unmodified RuAl (110) surface, ordered monolayer of the thiol C11H22S (R-SH → RS* + ½ H2, R = undec-10-enyl), 3.19 molecules per nm², 2 per cell / rev-vdW-DF2 (remark: this kind of calculation missed its lab check; r2SCAN+rVV10's magnetism here may be an artefact; such tilts were far too large) / mean chain tilt from the substrate normal: 54.5 degrees
unmodified AlN (10-10) surface, ordered monolayer of the phosphonic acid C11H25O4P (R-PO(OH)2 → RPO3H* + H*, R = 11-hydroxyundecyl, H* on a surface anion), 2.59 molecules per nm², 2 per cell / rev-vdW-DF2 (remark: this kind of calculation missed its lab check; such tilts were far too large; protons moved, so the layer isn't quite the equation's product) / mean chain tilt from the substrate normal: 62 degrees